Calculated properties

## Ag2PtO3 in Cm, no. 8, temperature: 900, bands: hse06, carriers: electrons, doping: 19
r²SCAN's bands fitted to HSE06's (with spin-orbit coupling) results
E_g of the adopted band structure in HSE06 with spin-orbit interaction: 1.88 eV